formula & space group & theory & remark & result & measured \\
\hline
ZnAl₇As₈ & F4̄3m, cubic & DFT-r2SCAN & - & calculated density 3.89 g cm⁻³; signed distance to the hull of all other phases (positive above) 39 meV/atom; cohesive energy per atom 3.63 eV/atom; density of states at the Fermi level 0.31 per eV per atom & - \\
AlPO4 & I41/a & DFT-r2SCAN & - & formation energy -2.7 eV/atom & AlPO4 (phase not stated): formation enthalpy = -1733.8 kJ/mol (single crystal, 298 K) \\
Ta2MoC3 & I4/mmm & DFT-HSE06 & - & calculated electronic band gap 0.0 eV & - \\
LaCo₂Al₃ & Cmcm, orthorhombic & DFT-r2SCAN & - & max. atomic moment 1.26 μB; μ0M 0.00 T; magnitude of the spin polarization at the Fermi level 0.00 %; energy change from FM to the most stable non-FM ordering -21 meV per magnetic atom & - \\
MgSnBi2 & I-42d & HSE06 with spin-orbit coupling & - & calculated electronic band gap 0.0 eV & - \\
GaAl12 & P-1 & DFT-r2SCAN & - & calculated electronic band gap 0.0 eV & - \\
Ba₁₃Nb₁₄O₄₂ & P1̄, triclinic & DFT-r2SCAN & - & formation energy -3.1 eV/atom & - \\
Mn₅Al₂B₂ & Cmce, orthorhombic & DFT-r2SCAN & - & max. atomic moment 2.66 μB; μ0M 0.00 T; magnitude of the spin polarization at the Fermi level 0.00 %; energy change from FM to the most stable non-FM ordering -55 meV per magnetic atom & - \\
Cs6OTe & R-3m & r²SCAN+rVV10 & the magnetic order is undecided & net spin moment 0.1 μB/atom & - \\
GaAl₃Te₆(001) surface & P2₁, monoclinic & r²SCAN+rVV10 & - & VBM depth below vacuum 5.1 eV & - \\
Ba₃V₆O₁₇(O₂) & P1, triclinic & G0W0 with spin-orbit coupling & - & calculated electronic band gap 4.1 eV & - \\
Tl₄TiO₄ & P4₂/n, tetragonal & r²SCAN+rVV10 & - & average volume per atom 21 A^3/atom & - \\